## Al2Ir2CoFeV2 (#115)
r²SCAN results
magnetisation: 0.046 T
spin polarisation at Fermi level: 7 %